a collision-limit estimate on r2SCAN-D4//PBE0-D3(BJ) with Lindemann falloff gives the gas-phase reaction N(CH3)3 → CH3N(CH2)CH3 + H (remark: not checked against measurements) a decadic logarithm of the maximum rate coefficient in s⁻¹ at 300 °C in 100 Pa of N2 of -15.7. harmonic transition-state theory on RPBE//rev-vdW-DF2 predicts that loss of one I atom from adsorbed SiBr3I to the surface, forming SiBr3* and I*, on Si-terminated WSi2(112) in the tetragonal phase has a log10 kb (s⁻¹ per site, unit coverages) at 300 °C of -3.0 and a log10 of the reactive sticking probability at 300 °C of -8.3. scalar-relativistic r2SCAN predicts that an isolated pair of neutral Cr and Ag atoms (lowest electronic state found) has an E_HOMO at R = 0.6 Å of -3.16 eV, an E_HOMO at R = 0.7 Å of -4.01 eV, an E_HOMO at R = 0.8 Å of -3.95 eV, an E_HOMO at R = 0.9 Å of -4.31 eV, an E_HOMO at R = 1 Å of -4.33 eV and an E_HOMO at R = 1.1 Å of -4.24 eV. HSE06 ΔSCF predicts that an O atom (bonded to 2 Al at 1.78 to 1.81 Å and 1 Zn at 2.20 Å; 4.1 Å from the defect's centre; 0.6 Å into the amorphous Al2O3 from the interface) at an O vacancy with 2 N in place of 2 O beside it (charge +3; spin moment 1 μB; 1.3 Å into the amorphous Al2O3 from the interface) in a stack of a-Al2O3 on a-InGaZn4O7 (remark: atoms' shifts narrowly missed their lab check; one small model of the interface; the mean of any spin-split line; includes a wider rearrangement of the stack; atoms move off their sites) has an O 1s core-level shift relative to the same atom in the defect-free structure of 1.56 eV. HSE06 gives the V_In–Si_Ga complex in InGaZnO4 (space group P2/m) (Ga and Zn ordered in rows, charge -1, spin 1/2, on the In site with 6 O at a mean 2.19 Å, about C1 symmetry, nucleus: In with 6 O at 2.13 to 2.23 Å, 5.1 Å from the atom with the most spin) a ∫(ρ↑ − ρ↓) dV over the atom's Voronoi cell of 0.000 electrons. transition-state theory on r2SCAN+rVV10 gives the reaction Mo(CO)6 → Mo(CO)5* + CO on amorphous MoO3 with 4.1 × 10¹⁴ OH/cm² (model of Mo native oxide) (cell footprint 1.46 nm², gas pressure set to 10 Pa) (remark: this method missed its lab check on sticking probabilities; from a constrained structure, not a true saddle; one patch of a glass that a learned potential made; with estimated vibrations) an Arrhenius Ea of the reaction from the adsorbed state at 250 °C of 1.35 eV, a log10 of the prefactor of the reaction from the adsorbed state in s⁻¹ at 250 °C of 12.8, a lg(k/s⁻¹) for the reaction starting from the adsorbed state, 250 °C of -0.3 and a log10 of the reactive sticking coefficient at 250 °C of -11.4. ωB97M-V//ωB97X-D3(BJ) predicts that the gas-phase dissociative electron attachment e⁻ + PH(iPr) → P(iPr)⁻ + H (remark: not checked against measurements) has a thermochemical threshold at 0 K of 2.45 eV. rev-vdW-DF2 gives Ru(EtCp)(dmpd) adsorbed on Ru(0001) precovered with 0.6 (EtCp) per nm² (1.59 nm² cell, dmpd: 2,4-dimethylpentadienyl) (remark: this method missed its lab check on clean surfaces) an adsorption energy ΔE_ads (exothermic negative) of -1.27 eV and a change in E_ads with respect to the pristine surface (positive = less strongly bound) of 0.23 eV.